First-principles data

According to r2SCAN meta-GGA, NdCrB4 (space group Pbam) (remark: metallic, and in good metals electrons carry most of the heat) has a bulk over shear modulus of 1.01, a longitudinal sound speed of 8.40 km/s, a transverse sound speed of 5.48 km/s, a mean sound speed of 6.01 km/s, a Debye temperature of 816 K and a minimum lattice thermal conductivity of 2.2 W/(m K).